First-principles data

compound; space group; system; functional; remark; result
Ga3Al2P2Sb3; R3m; +4.5% shear strain between [11-20] and [1-100]; DFT (PBEsol); without LO-TO splitting; highest Γ-point phonon frequency 409 1/cm
Hf2TaRu; P4/mmm; -; r2SCAN meta-GGA; -; "density of states within about 0.2 eV of the Fermi energy 0.845 states/eV per atom; average band velocity magnitude at E_F 4.430 10⁵ m/s; Drude ħω_p (rms average over x, y and z) 5.415 eV; intraband plasma frequency ω_p (E ∥ ab) 6.062 eV; ħω_p,c 3.804 eV; direction-averaged ρλ 8.538 10⁻¹⁶ Ω m²"
CaMg3Te4; Pm-3m; -; DFT-LDA; -; volume 26.4 Å3/atom
GaIn3As3Sb; P3m1; -; r2SCAN meta-GGA; -; formation energy -0.30 eV/atom
BaY3Pd; Pm-3m; -; SCAN+rVV10; -; density of states within about 0.2 eV of the Fermi energy 1.324 states/eV per atom
ZnCdGa4O8; C2/m; sheared by +1.2% between the [001] and [010] axes; HSE06 hybrid DFT; -; calculated direct band gap 2.718 eV
In2ZrF6; P-3m1; -1.2% (0001) biaxial strain; r2SCAN+rVV10; -; "strain-induced change in total energy 0.782 meV per atom; average in-plane stress (tensile positive) -0.588 GPa"
SnSiGe3O9; C2; -; r2SCAN meta-GGA; -; total (electronic + ionic) dielectric constant 17.2
Ag3NbO4; Imm2; -; r2SCAN meta-GGA; doubtful: it relaxed to a cell whose proportions differ from the given one's by over 8%; hole eff. mass (directional harmonic avg.) 3.786 m0
MgPbTi2O6; Pmm2; -; PET-OMat-S (machine-learned potential); -; volume 13.6 Å3/atom
α-ZrCr2; -; -; HSE06 hybrid DFT; -; density of states within about 0.2 eV of the Fermi energy 0.414 states/eV per atom
CuAg2Al3O6; C2/m; -; r2SCAN meta-GGA; -; volume 10.6 Å3/atom